Computed values

rev-vdW-DF2 run on the reaction MoO3* → MoO2* + O* on Mo(111) finished: length of the breaking Mo-O bond in the transition state = 3.49 Å, absolute value of the transition-state imaginary frequency, frozen slab = 73 cm-1, Bader charge on the adsorbate in the transition state (net) = -2.33 e, ΔE_ZPE‡ for the forward reaction = -0.03 eV
rev-vdW-DF2 run on the reaction MoO(OH)Cl2* + H* → MoOCl2* + H2O* on Si-terminated hexagonal MoSi2(10-11) finished: length of the breaking Mo-O bond in the transition state = 2.30 Å, dTS(O-H), forming bond = 1.23 Å, absolute value of the transition-state imaginary frequency, frozen slab = 1235 cm-1, Bader charge on the adsorbate in the transition state (net) = -1.63 e, ΔE_ZPE‡ for the forward reaction = -0.09 eV
rev-vdW-DF2 run on elementary step MoO₂Br* → MoOBr* + O* on β-Mo₂N(001) (Mo/N termination) finished: length of the breaking Mo-O bond in the transition state = 3.41 Å, absolute value of the transition-state imaginary frequency, frozen slab = 98 cm-1, Bader charge on the adsorbate in the transition state (net) = -1.50 e, ΔE_ZPE‡ for the forward reaction = -0.03 eV
rev-vdW-DF2 run on dissociation of adsorbed Mo(CO)₃ into adsorbed Mo(CO)₂ and CO on the Si-terminated Mo₃Si(110) surface (remark: an earlier saddle may be higher) finished: length of the breaking Mo-O bond in the transition state = 2.77 Å, absolute value of the transition-state imaginary frequency, frozen slab = 64 cm-1, Bader charge on the adsorbate in the transition state (net) = -0.37 e, ΔE_ZPE‡ for the forward reaction = -0.03 eV
rev-vdW-DF2 run on the reaction MoOCl* → MoCl* + O* on Si-terminated Mo5Si3(110) (remark: the saddle has no imaginary mode on a rigid slab) finished: length of the breaking Mo-O bond in the transition state = 3.36 Å, Bader charge on the adsorbate in the transition state (net) = -0.96 e, ΔE_ZPE‡ for the forward reaction = -0.01 eV